{"compound": "Zn2SnO4 (P4122) with 12.5% W substitution for Zn (3.1×10²¹ cm⁻³)", "system": "periodic neutral doping, 6 O neighbour shell, cell fixed at the r2SCAN lattice of the undoped host, site symmetry 2", "method": "r2SCAN", "remark": "not checked against measurements", "mean nearest-neighbor distance of W [Å]": 2.120, "shortest nearest-neighbor distance of W [Å]": 2.101, "longest nearest-neighbor distance of W [Å]": 2.143, "displacement of W from the lattice site [Å]": 0.06, "magnetic moment per dopant [μB]": 3, "mean nearest-neighbor distance of the replaced atom in the undoped host [Å]": 2.123}
{"compound": "MgZnO2 (Pmc2₁) with 6.25% W substitution for Zn (1.3×10²¹ cm⁻³)", "system": "ordered alloy, periodic array of neutral dopants, at the undoped r2SCAN lattice, site symmetry 1", "method": "r2SCAN", "remark": "not checked against measurements; another form is close in energy, and other methods may prefer it", "mean nearest-neighbor distance of W [Å]": 2.024, "shortest nearest-neighbor distance of W [Å]": 1.815, "longest nearest-neighbor distance of W [Å]": 2.180, "displacement of W from the lattice site [Å]": 0.44, "magnetic moment per dopant [μB]": 2, "mean nearest-neighbor distance of the replaced atom in the undoped host [Å]": 1.982}